First-principles data

ZnSe (F-43m) with P on 1.56% of the Se sites (3.4×10²⁰ cm⁻³), periodic array of neutral dopants, at the undoped r2SCAN lattice, no spin-orbit coupling by TASK on r2SCAN geometries (remark: the same calculation in HSE06 missed its lab check) => calculated change in the band gap on doping (between the host-like band edges) -0.066 eV
tetragonal Ru2Al3 in I4/mmm, vacancy-mediated silver diffusion, substitutional on the Ru site, paired with V_Ru by r²SCAN (remark: not checked against measurements; an upper bound; activation energies built on it missed their lab check) => migration barrier (within the (001) plane) 3.40 eV, upper bound on the migration barrier (in all three dimensions) 6.74 eV, top of the highest hop in which the guest moves (above the lowest guest-vacancy pair) 2.20 eV
first intermediate in the aqueous cleavage of the B-O bond of B(OH)F-OSi(OH)3 (a cluster model of borosilicate glass) by F⁻ with NH4⁺, 3 further explicit waters, etchant at 1 mol/L, its parts already together, associative path; at this point: adduct by B3LYP-D4/C-PCM => B-O distance (bond to the leaving group) 1.437 Å
decomposition of surface-bound RhH(CO)4 to surface-bound Rh(CO)4 and H on Rh(111) already carrying 9.9 H adatoms per nm², 1.01 nm² of surface per periodic cell by harmonic transition-state theory on optB88-vdW//rev-vdW-DF2 (remark: the same calculation in rev-vdW-DF2 missed its lab check on clean surfaces' barriers; an adsorbed state may be short-lived; it may split as it lands; may be too fast, as any rise to the separated fragments isn't counted) => log10 of the forward rate constant in s⁻¹ (200 °C) 13.0, log10 of the forward rate constant in s⁻¹ (300 °C) 13.1, log10 of the forward rate constant in s⁻¹ (400 °C) 13.1
adsorbed CHCN on the Al/Cu-terminated (001) facet of the η2 phase of CuAl (lattice parameters a > c > b) by rev-vdW-DF2 => net Bader charge on the adsorbate -1.60 e, work function change on adsorption (one adsorbate per 1.23 nm²) 0.12 eV, highest harmonic wavenumber of the adsorbate 3049 cm-1
Ge(100)(2×1) with 0.5 ML OH and 0.5 ML H paired on each dimer, with OH confined to one side of the row, surface Ge atom (bonded to H and 2 Ge, and to O of the adsorbate; 1.5 Å below the adsorbate-free surface's top heavy atom) beside reacted O2 (inserted into a surface Ge-Ge bond), coverage = 0.78/nm2 by r2SCAN on r2SCAN+rVV10 geometries (remark: other products may be lower) => Bader charge of Ge (ground state) 0.90 e, Bader charge of Ge (with the core hole, counting its charge) 0.75 e
a-Hf2Si2O5N2, one triplet O2 molecule by rev-vdW-DF2 on r2SCAN+rVV10 geometries (remark: not checked against measurements; a learned potential made the glass; the search can miss sites where the gas takes an electron or reacts; in some cells the gas is partly an ion, which semilocal DFT favours, or some of the gas's spin passes to the glass) => solution energy at the lowest site (from the free gas, negative if bound, median over 5 cells) 0.10 eV
m-hafnium oxide, silver at the hafnium position (AgHf), charge +2, spin 1/2, about C1 symmetry, nucleus: O with 3 Hf at 2.06 to 2.11 Å, 2.61 Å from the atom with the most spin by HSE => principal ¹⁷O hyperfine value (smallest in size) 2.51 MHz, principal ¹⁷O hyperfine value (middle in size) 2.90 MHz, principal ¹⁷O hyperfine value (largest in size) -45.3 MHz, core-polarization part of the isotropic ¹⁷O hyperfine coupling 13.5 MHz